Relaxed structures from a DFT study of Si on C's site near the interface of nitrided SiO2 on 4H-SiC(11-20)

They can include metastable forms and reference structures, such as a clean host or a free molecule. Learned potentials proposed many of the starting structures, and made any amorphous part.

A periodic cell (C67H4N12O60Si108, charge +3, net moment 1 μB), relaxed in r2SCAN:
251
Lattice="10.6618 0 0 0 10.0772 0 0.2082 1.0451 27.3764" pbc="T T T"
Si 2.613 0.223 0.484
C 2.727 2.128 0.497
Si 0.95 2.875 0.59
Si 9.964 5.362 0.644
Si 8.056 0.408 0.686
Si 6.289 2.846 0.746
Si 6.271 7.826 0.663
Si 0.925 7.865 0.684
C 6.337 9.687 0.668
N 0.893 4.635 0.827
Si 4.605 5.232 0.755
N 1.02 9.609 0.816
N 7.873 2.152 0.896
N 6.228 4.605 0.886
N 4.657 7.029 0.915
N 10.057 7.126 0.869
Si 3.484 7.913 1.807
Si 0.091 0.248 2.149
C 0.065 2.128 2.109
Si 3.579 2.679 2.146
C 8.962 4.664 2.108
C 7.293 7.16 2.081
Si 9.042 7.806 2.139
C 3.623 9.716 2.075
C 8.99 9.702 2.133
Si 5.42 0.276 2.152
C 5.364 2.137 2.213
Si 8.937 2.778 2.153
C 3.571 4.554 2.161
Si 1.827 5.23 2.181
Si 7.196 5.263 2.181
C 1.883 7.138 2.213
Si 6.574 7.918 3.645
Si 2.708 0.225 3.706
Si 8.128 0.283 3.717
C 2.7 2.104 3.705
C 8.112 2.154 3.735
Si 0.927 2.747 3.709
Si 6.31 2.712 3.745
C 0.946 4.647 3.738
C 6.334 4.589 3.74
Si 4.489 4.957 3.743
Si 9.829 5.276 3.716
C 9.84 7.181 3.731
C 0.944 9.682 3.725
C 6.341 9.756 3.7
Si 4.534 7.134 3.764
Si 0.95 7.804 3.761
Si 0.067 0.245 5.286
Si 5.407 0.238 5.272
C 0.063 2.135 5.27
C 5.387 2.122 5.275
Si 3.585 2.693 5.295
Si 8.952 2.764 5.289
C 3.577 4.564 5.316
C 8.947 4.654 5.267
Si 1.815 5.251 5.297
Si 7.166 5.26 5.279
C 1.761 7.161 5.328
C 7.186 7.169 5.264
Si 8.977 7.806 5.286
C 3.587 9.75 5.292
C 8.954 9.688 5.27
Si 3.432 7.918 5.492
C 2.698 2.133 6.848
C 8.049 2.138 6.82
Si 0.928 2.758 6.832
Si 6.268 2.755 6.821
C 0.929 4.643 6.831
C 6.268 4.651 6.815
Si 4.483 5.248 6.828
Si 9.816 5.273 6.828
C 4.489 7.161 6.841
C 9.801 7.168 6.838
Si 6.274 7.805 6.809
C 0.932 9.685 6.835
C 6.273 9.682 6.804
Si 8.055 10.321 6.819
Si 2.695 0.27 6.861
Si 0.893 7.802 6.869
C 7.147 7.171 8.343
C 5.375 2.135 8.35
C 10.703 2.133 8.366
Si 3.597 2.759 8.385
Si 8.925 2.756 8.377
C 3.598 4.647 8.368
C 8.927 4.644 8.361
Si 1.817 5.27 8.375
Si 7.151 5.276 8.365
C 1.82 7.168 8.367
Si 3.589 7.804 8.412
Si 8.919 7.801 8.376
C 3.6 9.685 8.369
C 8.931 9.685 8.36
Si 5.383 10.32 8.356
Si 10.704 10.321 8.389
C 2.706 2.133 9.924
C 8.036 2.134 9.914
Si 0.922 2.751 9.919
Si 6.256 2.76 9.899
C 0.93 4.64 9.905
C 6.266 4.648 9.898
Si 4.488 5.273 9.911
Si 9.81 5.268 9.911
C 4.499 7.17 9.916
C 9.824 7.166 9.892
Si 0.937 7.798 9.92
Si 6.277 7.802 9.898
C 0.937 9.683 9.928
C 6.268 9.685 9.881
Si 2.715 10.319 9.933
Si 8.046 10.32 9.911
C 5.376 2.145 11.425
C 3.614 4.653 11.443
Si 1.823 5.261 11.446
Si 7.141 5.278 11.448
C 1.841 7.167 11.424
C 7.17 7.175 11.416
Si 8.956 7.798 11.445
C 8.937 9.687 11.443
Si 5.393 10.323 11.427
C 10.7 2.127 11.452
Si 8.911 2.742 11.477
Si 3.584 2.762 11.477
C 8.92 4.637 11.453
Si 3.623 7.801 11.479
C 3.603 9.692 11.468
Si 10.714 10.311 11.496
C 8.017 2.122 13.048
Si 0.886 2.718 13.033
Si 6.244 2.767 12.993
C 0.931 4.623 12.988
C 6.264 4.656 13.018
Si 4.476 5.285 13.015
Si 9.835 5.273 12.977
C 4.548 7.167 13.022
C 9.886 7.165 12.96
Si 0.993 7.792 13.004
Si 6.316 7.796 12.992
C 6.289 9.686 12.953
Si 2.706 10.34 13.032
Si 8.062 10.3 13.026
C 2.666 2.144 13.052
C 0.946 9.674 13.084
N 2.021 7.102 14.243
N 10.57 1.999 14.334
N 5.222 2.136 14.259
N 3.489 4.621 14.317
N 7.326 7.13 14.274
N 9.017 9.568 14.34
Si 1.883 5.365 14.435
Si 5.354 10.454 14.395
Si 3.644 2.869 14.499
Si 7.237 5.365 14.483
Si 3.595 7.821 14.51
Si 8.93 7.808 14.47
C 3.652 9.685 14.499
Si 8.987 2.761 14.561
C 8.998 4.662 14.555
Si 10.607 10.33 14.593
H 3.157 10.037 15.416
O 6.378 10.101 15.576
O 0.916 5.151 15.738
H 8.399 2.252 15.816
O 6.449 4.913 15.807
O 9.649 7.101 15.757
Si 9.978 5.487 15.945
O 4.201 7.3 15.908
O 3.147 2.509 16.011
O 0.45 9.866 16.078
O 4.159 4.668 17.127
Si 5.741 5.032 17.247
Si 6.413 10.003 17.171
Si 3.339 3.31 17.439
O 9.524 5.029 17.417
Si 4.654 7.58 17.443
O 5.147 9.108 17.606
O 7.795 9.321 17.579
Si 0.542 9.952 17.725
O 6.417 1.405 17.761
O 5.859 6.552 17.765
O 0.384 1.43 18.09
O 1.894 3.567 18.076
O 6.42 3.981 18.254
O 1.974 9.423 18.251
O 4.229 2.491 18.523
O 3.432 7.316 18.457
O 10.096 9.114 18.567
Si 5.84 2.547 18.723
Si 0.936 2.638 18.996
Si 9.867 4.993 19.004
Si 8.542 9.256 19.009
O 0.428 6.018 19.311
Si 2.751 8.492 19.334
O 10.315 3.505 19.446
O 7.895 7.996 19.783
O 8.61 5.46 19.918
O 8.283 10.564 19.938
O 3.955 9.299 20.044
O 1.818 2.105 20.237
O 6.323 2.304 20.227
O 1.786 7.898 20.489
Si 0.665 6.771 20.731
Si 8.436 6.843 20.764
Si 7.224 1.175 20.958
O 9.904 7.375 21.235
Si 4.575 9.764 21.453
O 6.161 10.118 21.452
Si 2.364 1.805 21.706
O 3.76 1.022 21.834
O 1.056 5.695 21.89
O 7.468 6.613 22.032
O 8.072 1.925 22.127
O 1.188 0.945 22.441
O 4.301 8.57 22.519
O 2.64 3.15 22.578
O 9.691 4.099 22.63
O 7.009 4.191 22.933
Si 8.338 3.256 23.014
Si 0.195 5.132 23.139
Si 6.847 5.767 23.27
O 5.313 6.282 23.553
Si 4.968 7.862 23.792
O 10.204 6.341 23.973
O 6.418 8.524 24.01
Si 1.033 10.826 24.026
Si 2.324 3.367 24.14
O 1.205 4.506 24.237
O 10.153 10.698 24.424
O 1.894 9.55 24.508
O 8.6 2.78 24.559
O 7.69 5.967 24.661
O 1.696 2.02 24.797
O 3.62 3.734 25.035
O 7.577 10.51 25.04
Si 9.101 6.634 25.081
O 4.058 8.215 25.12
O 8.906 8.24 25.063
Si 7.449 8.916 25.15
Si 8.915 1.326 25.161
Si 2.885 9.156 25.695
Si 4.067 3.996 26.544
O 9.531 6.11 26.571
O 6.878 8.371 26.577
O 3.423 10.469 26.588
H 0.398 3.61 26.745
O 9.215 1.318 26.76
O 5.612 3.479 26.804
O 4.126 5.625 26.811
O 1.979 8.355 26.801
H 6.018 11.07 27.142

A periodic cell (C67H4N12O60Si108, charge +4), relaxed in r2SCAN:
251
Lattice="10.6618 0 0 0 10.0772 0 0.2082 1.0451 27.3764" pbc="T T T"
Si 2.604 0.229 0.468
C 2.722 2.13 0.489
Si 0.943 2.878 0.579
Si 9.957 5.364 0.637
Si 6.27 7.831 0.649
Si 8.053 0.413 0.676
Si 6.286 2.851 0.738
Si 4.6 5.232 0.741
Si 0.916 7.873 0.671
C 6.333 9.692 0.661
N 0.885 4.637 0.825
N 1.014 9.613 0.814
N 7.868 2.156 0.894
N 6.223 4.609 0.883
N 4.655 7.031 0.897
N 10.055 7.13 0.876
Si 3.475 7.921 1.762
Si 0.084 0.254 2.144
Si 5.416 0.282 2.142
C 0.06 2.133 2.106
Si 3.572 2.679 2.135
Si 8.931 2.784 2.147
C 8.954 4.671 2.107
C 7.28 7.167 2.083
Si 9.036 7.814 2.139
C 3.619 9.716 2.072
C 8.984 9.707 2.131
C 5.358 2.142 2.209
C 3.564 4.555 2.152
Si 1.82 5.23 2.174
Si 7.188 5.269 2.174
C 1.888 7.14 2.218
Si 6.563 7.931 3.642
Si 2.703 0.226 3.699
Si 8.122 0.291 3.711
C 2.695 2.106 3.702
C 8.103 2.163 3.733
Si 0.921 2.749 3.703
Si 6.299 2.718 3.739
C 6.321 4.603 3.737
C 0.94 4.651 3.736
Si 4.469 4.958 3.734
Si 9.822 5.28 3.71
Si 4.508 7.14 3.741
C 9.835 7.186 3.732
C 0.939 9.687 3.723
C 6.334 9.764 3.698
Si 0.947 7.81 3.758
Si 0.062 0.249 5.281
Si 5.404 0.245 5.27
C 0.057 2.139 5.268
C 5.381 2.128 5.275
Si 3.579 2.694 5.29
Si 8.945 2.77 5.285
C 3.571 4.567 5.315
C 8.939 4.659 5.266
Si 1.807 5.251 5.293
Si 7.156 5.266 5.275
C 1.766 7.163 5.325
C 7.172 7.174 5.26
Si 8.97 7.813 5.281
C 3.586 9.748 5.287
C 8.947 9.694 5.268
Si 3.438 7.918 5.505
C 2.695 2.134 6.848
C 8.044 2.142 6.821
Si 0.921 2.759 6.829
Si 6.263 2.76 6.819
C 0.924 4.645 6.832
C 6.263 4.655 6.816
Si 4.476 5.25 6.827
Si 9.809 5.275 6.824
C 4.484 7.164 6.849
C 9.799 7.171 6.834
Si 6.271 7.811 6.813
C 0.928 9.688 6.833
C 6.269 9.686 6.804
Si 8.052 10.327 6.817
Si 2.692 0.271 6.861
Si 0.891 7.807 6.872
C 7.148 7.173 8.344
C 5.374 2.138 8.351
C 10.701 2.135 8.369
Si 3.593 2.76 8.385
Si 8.921 2.758 8.376
C 3.596 4.648 8.369
C 8.925 4.646 8.362
Si 1.812 5.27 8.374
Si 7.146 5.278 8.363
C 1.819 7.168 8.369
Si 3.588 7.807 8.422
Si 8.919 7.805 8.378
C 3.598 9.687 8.371
C 8.93 9.688 8.36
Si 5.382 10.324 8.357
Si 10.703 10.325 8.391
C 2.707 2.134 9.928
C 8.036 2.136 9.917
Si 0.919 2.752 9.922
Si 6.253 2.761 9.9
C 0.932 4.641 9.908
C 6.267 4.649 9.899
Si 4.486 5.273 9.912
Si 9.808 5.268 9.912
C 4.498 7.171 9.921
C 9.824 7.166 9.893
Si 0.936 7.801 9.928
Si 6.279 7.804 9.903
C 0.936 9.685 9.929
C 6.268 9.687 9.882
Si 2.716 10.322 9.939
Si 8.046 10.323 9.915
C 5.379 2.145 11.427
C 3.617 4.653 11.446
C 1.844 7.166 11.427
C 7.173 7.173 11.419
C 8.941 9.686 11.443
Si 5.396 10.326 11.432
C 10.704 2.129 11.457
Si 8.911 2.742 11.481
Si 3.583 2.763 11.483
C 8.925 4.637 11.456
Si 1.823 5.26 11.45
Si 7.14 5.277 11.451
Si 3.628 7.803 11.49
Si 8.958 7.8 11.453
C 3.604 9.692 11.473
Si 10.717 10.314 11.504
Si 0.888 2.718 13.041
Si 6.245 2.768 12.997
C 0.938 4.623 12.995
C 6.269 4.656 13.02
Si 4.479 5.285 13.021
Si 9.837 5.271 12.984
C 4.552 7.166 13.027
C 9.891 7.164 12.962
Si 0.998 7.796 13.016
Si 6.321 7.798 13.001
C 6.294 9.685 12.954
Si 2.712 10.343 13.042
Si 8.064 10.302 13.036
C 2.672 2.145 13.057
C 8.022 2.122 13.052
C 0.949 9.675 13.086
N 2.03 7.102 14.243
N 10.575 1.998 14.339
N 5.227 2.134 14.261
N 3.493 4.62 14.319
N 7.335 7.128 14.275
N 9.026 9.566 14.339
Si 1.889 5.364 14.446
Si 5.362 10.455 14.406
Si 3.649 2.869 14.513
Si 7.241 5.362 14.493
Si 3.603 7.822 14.525
Si 8.935 7.808 14.487
C 3.659 9.687 14.505
Si 8.991 2.761 14.571
C 9.004 4.661 14.561
Si 10.616 10.332 14.609
H 3.172 10.036 15.428
O 6.393 10.095 15.574
O 0.922 5.153 15.743
H 8.4 2.245 15.822
O 6.45 4.911 15.809
O 9.659 7.1 15.762
O 4.213 7.296 15.912
O 3.151 2.507 16.016
Si 9.984 5.485 15.961
O 0.459 9.857 16.081
O 4.164 4.663 17.125
Si 6.425 10.001 17.177
Si 5.745 5.028 17.257
O 9.524 5.022 17.423
Si 3.343 3.308 17.452
Si 4.663 7.578 17.454
O 5.155 9.106 17.601
O 7.808 9.321 17.578
Si 0.551 9.947 17.736
O 6.419 1.407 17.751
O 5.868 6.548 17.767
O 0.387 1.429 18.079
O 1.894 3.565 18.077
O 6.427 3.976 18.256
O 1.984 9.421 18.252
O 4.235 2.489 18.529
O 3.435 7.312 18.456
O 10.104 9.107 18.569
Si 5.847 2.542 18.729
Si 0.937 2.631 18.997
Si 9.867 4.986 19.015
Si 8.55 9.249 19.014
O 0.428 6.013 19.313
Si 2.756 8.487 19.339
O 10.315 3.496 19.447
O 7.898 7.987 19.777
O 8.608 5.452 19.923
O 8.289 10.557 19.94
O 3.966 9.29 20.043
O 1.821 2.089 20.229
O 6.332 2.294 20.228
O 1.787 7.894 20.489
Si 0.667 6.766 20.734
Si 8.437 6.838 20.766
Si 7.231 1.166 20.964
O 9.904 7.369 21.236
Si 4.581 9.758 21.454
O 6.168 10.109 21.455
Si 2.367 1.795 21.7
O 3.764 1.016 21.831
O 1.06 5.69 21.891
O 7.466 6.614 22.032
O 8.077 1.917 22.132
O 1.191 0.936 22.436
O 4.298 8.566 22.521
O 2.638 3.143 22.568
O 9.692 4.095 22.627
O 7.01 4.186 22.929
Si 8.339 3.254 23.012
Si 0.198 5.125 23.137
Si 6.845 5.761 23.267
O 5.313 6.276 23.556
Si 4.968 7.856 23.789
O 10.211 6.334 23.975
O 6.416 8.523 24.01
Si 1.034 10.819 24.02
Si 2.325 3.358 24.129
O 1.204 4.494 24.237
O 10.155 10.7 24.424
O 1.885 9.538 24.509
O 8.599 2.784 24.561
O 7.689 5.964 24.658
O 1.708 2.007 24.794
O 3.623 3.728 25.024
O 7.579 10.51 25.044
Si 9.101 6.632 25.071
O 4.06 8.208 25.123
O 8.911 8.239 25.053
Si 7.455 8.916 25.139
Si 8.916 1.328 25.155
Si 2.885 9.148 25.685
Si 4.066 3.996 26.529
O 9.522 6.116 26.57
O 6.893 8.369 26.574
O 3.421 10.461 26.59
H 0.388 3.611 26.738
O 9.217 1.321 26.759
O 5.609 3.479 26.801
O 4.12 5.623 26.802
O 1.984 8.352 26.807
H 6.017 11.075 27.133

A periodic cell (C67H4N12O60Si108, charge +2), relaxed in HSE06:
251
Lattice="10.6618 0 0 0 10.0772 0 0.2082 1.0451 27.3764" pbc="T T T"
Si 2.591 0.252 0.498
C 2.707 2.162 0.516
Si 0.935 2.896 0.615
Si 8.045 0.425 0.728
Si 9.938 5.373 0.66
Si 0.873 7.865 0.68
C 6.329 9.701 0.727
Si 6.272 2.862 0.789
N 0.869 4.65 0.842
N 9.992 7.136 0.829
Si 6.264 7.851 0.799
N 1.003 9.619 0.819
N 7.854 2.166 0.93
N 6.218 4.622 0.95
Si 4.594 5.222 0.879
N 4.673 7.031 1.33
Si 3.329 8.009 1.957
C 0.062 2.135 2.126
C 8.963 4.666 2.133
C 7.337 7.163 2.132
C 8.995 9.707 2.149
C 3.584 9.795 2.067
Si 0.092 0.253 2.159
Si 5.406 0.286 2.199
C 5.352 2.147 2.247
Si 3.559 2.673 2.175
Si 8.936 2.782 2.18
C 3.541 4.539 2.222
Si 1.8 5.249 2.195
Si 7.209 5.266 2.235
C 1.771 7.151 2.167
Si 9.057 7.805 2.152
Si 4.663 7.066 3.447
Si 2.7 0.246 3.71
Si 8.142 0.28 3.736
C 2.692 2.11 3.731
Si 0.923 2.751 3.724
C 0.946 4.647 3.747
Si 9.836 5.279 3.734
C 9.848 7.18 3.741
Si 0.936 7.801 3.749
Si 6.635 7.914 3.729
C 0.947 9.684 3.728
C 6.357 9.756 3.723
C 8.121 2.149 3.753
Si 6.325 2.707 3.772
C 6.346 4.578 3.778
Si 4.499 4.923 3.788
C 3.624 9.712 5.245
Si 0.08 0.241 5.29
Si 5.432 0.234 5.281
C 0.072 2.13 5.275
C 5.396 2.115 5.287
Si 3.598 2.687 5.306
Si 8.966 2.761 5.303
C 3.589 4.559 5.333
C 8.966 4.648 5.277
Si 1.832 5.243 5.294
Si 7.195 5.261 5.305
C 1.816 7.153 5.275
C 7.258 7.166 5.298
Si 9.014 7.795 5.311
C 8.975 9.682 5.277
Si 3.476 7.891 5.411
C 4.525 7.153 6.746
C 2.72 2.11 6.838
C 8.064 2.131 6.821
Si 0.95 2.747 6.83
Si 6.287 2.75 6.83
C 0.956 4.635 6.823
C 6.29 4.644 6.822
Si 4.511 5.243 6.825
Si 9.848 5.268 6.832
C 9.863 7.161 6.833
Si 6.315 7.797 6.803
C 0.963 9.674 6.821
C 6.297 9.676 6.804
Si 2.723 10.321 6.846
Si 8.077 10.316 6.823
Si 0.946 7.791 6.851
C 5.395 2.128 8.345
C 1.863 7.161 8.34
C 7.18 7.166 8.331
C 3.631 9.674 8.344
C 8.959 9.678 8.349
C 10.724 2.124 8.352
Si 3.622 2.749 8.377
Si 8.949 2.75 8.374
C 3.623 4.641 8.354
C 8.952 4.639 8.352
Si 1.846 5.264 8.366
Si 7.179 5.273 8.367
Si 3.623 7.794 8.368
Si 8.958 7.791 8.364
Si 0.069 10.311 8.379
Si 5.408 10.313 8.352
C 2.726 2.126 9.903
C 8.056 2.127 9.899
Si 0.946 2.745 9.904
Si 6.282 2.755 9.891
C 0.953 4.634 9.885
C 6.288 4.643 9.887
Si 4.517 5.268 9.896
Si 9.838 5.266 9.902
C 4.532 7.165 9.874
C 9.856 7.161 9.875
Si 0.97 7.787 9.891
Si 6.306 7.795 9.879
C 0.964 9.676 9.909
C 6.295 9.68 9.867
Si 2.737 10.308 9.911
Si 8.071 10.313 9.9
C 5.394 2.14 11.406
C 10.716 2.12 11.425
C 3.633 4.649 11.418
C 8.938 4.633 11.432
Si 1.848 5.259 11.424
Si 7.166 5.278 11.434
C 1.868 7.166 11.394
C 7.195 7.174 11.394
Si 3.645 7.792 11.44
Si 8.981 7.793 11.419
C 3.628 9.687 11.437
C 8.956 9.684 11.425
Si 5.414 10.318 11.408
Si 8.933 2.739 11.459
Si 3.607 2.757 11.456
Si 10.732 10.302 11.475
Si 9.857 5.278 12.95
C 9.907 7.164 12.933
C 6.31 9.686 12.934
C 2.678 2.139 13.02
C 8.032 2.121 13.023
Si 0.902 2.714 12.999
Si 6.264 2.765 12.968
C 0.943 4.617 12.956
C 6.279 4.655 12.998
Si 4.495 5.283 12.985
C 4.57 7.166 12.991
Si 1.011 7.783 12.957
Si 6.336 7.792 12.959
Si 2.719 10.332 12.993
Si 8.085 10.294 13
C 0.965 9.671 13.061
N 5.231 2.135 14.227
N 2.033 7.097 14.203
N 7.344 7.132 14.24
N 10.583 1.997 14.296
N 3.501 4.619 14.282
N 9.026 9.572 14.32
Si 1.895 5.367 14.391
Si 8.951 7.812 14.414
Si 5.359 10.452 14.357
Si 9.006 2.764 14.523
Si 3.656 2.87 14.457
C 9.011 4.666 14.529
Si 7.256 5.377 14.452
Si 3.601 7.819 14.464
C 3.663 9.683 14.458
Si 10.608 10.326 14.556
H 3.156 10.038 15.364
O 6.354 10.114 15.567
O 0.928 5.158 15.699
O 9.66 7.111 15.715
H 8.427 2.264 15.786
O 6.462 4.944 15.784
Si 9.994 5.505 15.902
O 4.172 7.322 15.892
O 3.158 2.523 15.976
O 0.438 9.905 16.07
O 4.156 4.683 17.093
Si 5.734 5.057 17.206
Si 6.379 10.018 17.154
Si 3.337 3.327 17.395
O 9.554 5.078 17.393
Si 4.626 7.598 17.419
O 5.114 9.126 17.597
O 7.748 9.333 17.591
O 5.83 6.57 17.743
Si 0.519 9.972 17.709
O 6.398 1.417 17.753
O 0.401 1.442 18.119
O 1.897 3.577 18.051
O 6.408 4.005 18.218
O 1.931 9.412 18.255
O 4.219 2.518 18.491
O 3.423 7.337 18.461
O 10.055 9.16 18.554
Si 5.826 2.577 18.689
Si 0.94 2.674 18.99
Si 9.869 5.029 18.976
Si 8.507 9.287 19.006
O 0.43 6.037 19.33
Si 2.727 8.502 19.333
O 10.31 3.54 19.413
O 7.875 8.028 19.796
O 8.611 5.497 19.891
O 8.243 10.588 19.943
O 3.912 9.333 20.051
O 6.301 2.348 20.199
O 1.802 2.2 20.269
O 1.779 7.903 20.504
Si 0.644 6.793 20.745
Si 8.42 6.865 20.753
Si 7.185 1.219 20.943
O 9.881 7.402 21.232
Si 4.53 9.809 21.453
O 6.108 10.183 21.451
Si 2.327 1.873 21.737
O 3.696 1.047 21.853
O 1.001 5.733 21.929
O 7.456 6.616 22.024
O 8.032 1.971 22.11
O 1.127 1.043 22.468
O 4.287 8.611 22.519
O 2.636 3.196 22.632
O 9.633 4.144 22.695
O 6.957 4.213 22.944
Si 8.283 3.277 23.032
Si 10.797 5.189 23.18
Si 6.812 5.793 23.265
O 5.279 6.318 23.531
Si 4.92 7.891 23.797
O 10.143 6.403 24.013
Si 0.982 10.895 24.049
O 6.37 8.532 24.07
Si 2.284 3.431 24.182
O 1.159 4.565 24.261
O 1.863 9.627 24.504
O 10.104 10.721 24.451
O 8.511 2.758 24.563
O 7.642 5.978 24.664
O 1.638 2.087 24.826
O 3.564 3.825 25.091
Si 9.039 6.635 25.14
O 3.985 8.239 25.104
O 7.518 10.497 25.131
Si 8.853 1.323 25.193
O 8.79 8.228 25.238
Si 7.337 8.912 25.266
Si 2.832 9.197 25.696
Si 4.039 4.064 26.597
O 9.493 6.062 26.598
O 3.397 10.485 26.602
O 6.648 8.396 26.662
O 9.176 1.353 26.781
O 5.582 3.536 26.841
H 0.387 3.624 26.771
O 1.921 8.387 26.776
O 4.125 5.695 26.893
H 6.001 11.049 27.196
